Calculated properties

Formula  Symmetry  Functional  Result
trigonal Cs3CdPb2F9 (cesium cadmium lead fluoride)  P-3m1, No. 164  PW91  ΔEf -2.7 eV/atom
trigonal Ti-Ta-Ru-Cu compound Ti3Ta3Ru4Cu2  P-3m1, No. 164  r²SCAN  mean density of states in a window of roughly ±0.4 eV centred on EF 0.521 states/eV per atom